First-principles data

* amorphous HfO₂ with 6.7 OH per 100 Å² of surface, inhibitor layer of hexafluoroacetylacetone (enol) (bound by Hhfac + OH* → C5HO2F6* + H2O), 1.19 nm² supercell: rev-vdW-DF2//r2SCAN+rVV10 (remark: r2SCAN+rVV10 missed its lab check on layers' densities and losses; one patch of a glass that a learned potential made) reaction energy per added molecule (from 0 to 0.8 per nm²) -0.68 eV, reaction energy per added molecule (from 0.8 to 1.7 per nm²) -0.77 eV, reaction energy per added molecule (from 1.7 to 2.5 per nm²) -0.41 eV, reaction energy per added molecule (from 2.5 to 3.3 per nm²) 0.69 eV
* bare Mo(110), inhibitor layer of pyridine (bound by pyridine → C5H4N* + ½ H2), 1.54 nm² cell: optB88-vdW//r2SCAN+rVV10 (remark: r2SCAN+rVV10 missed its lab check on layers' densities and losses) reaction energy per added molecule (from 3.9 to 4.6 per nm²) -0.96 eV, reaction energy per added molecule (from 4.6 to 5.2 per nm²) 0.04 eV
* bare (111) face of copper, inhibitor layer of pinacolborane (bound by HBpin → BC6H12O2* + ½ H2), 1.48 nm² supercell: rev-vdW-DF2//r2SCAN+rVV10 (remark: r2SCAN+rVV10 missed its lab check on layers' densities and losses) reaction energy per added molecule (from 0 to 0.7 per nm²) -0.21 eV, reaction energy per added molecule (from 0.7 to 1.3 per nm²) -0.33 eV, reaction energy per added molecule (from 1.3 to 2 per nm²) -0.26 eV, reaction energy per added molecule (from 2 to 2.7 per nm²) -0.22 eV, reaction energy per added molecule (from 2.7 to 3.4 per nm²) 3.14 eV
* amorphous SiO₂ with 4.1 OH per 100 Å² of surface, inhibitor layer of pivalic acid (bound by tBuCOOH + OH* → C5H9O2* + H2O), 1.45 nm² supercell: HSE06-D3(BJ)//r2SCAN+rVV10 (remark: r2SCAN+rVV10 missed its lab check on layers' densities and losses; one patch of a glass that a learned potential made; the slab has a lower form) reaction energy per added molecule (from 0 to 0.7 per nm²) -0.35 eV, reaction energy per added molecule (from 0.7 to 1.4 per nm²) -0.17 eV, reaction energy per added molecule (from 1.4 to 2.1 per nm²) 0.13 eV, reaction energy per added molecule (from 2.1 to 2.8 per nm²) 0.15 eV, reaction energy per added molecule (from 2.8 to 3.4 per nm²) 1.38 eV